DFT results

- LuCoAl (Amm2): DFT (PBE) largest local magnetic moment (spin contribution) 0.530 μ_B
- Ga$_4$PN$_3$ (P-43m): GFN1-xTB (tight binding) polycrystalline shear modulus in the Voigt-Reuss-Hill approximation 45.02 GPa, Hill Young's modulus E$_H$ 114.8 GPa, elastic constant C$_{11}$ 127.7 GPa, elastic constant C$_{12}$ 63.59 GPa, elastic constant C$_{44}$ 56.50 GPa
- FeCoNi (P3m1): DFT (PBEsol) E$_f$ 0.04 eV per atom
- AlVTe4 (P-6m2): DFT-LDA N(E) within ~0.2 eV of E$_F$ 0.575 states/eV per atom, spin polarisation near the Fermi level -30.30 %, largest local magnetic moment (spin contribution) 1.111 μ_B